According to MACE-MPA-0+D3(BJ) (machine-learned potential), CsRbO8BrCl (R3m) has a formation energy per atom of -0.80 eV atom⁻¹.
According to MS0, NaAlSiS4 (I-4) (at the lattice parameters of AgAlSiS4) has an effective mass of electrons of 0.69 m_0.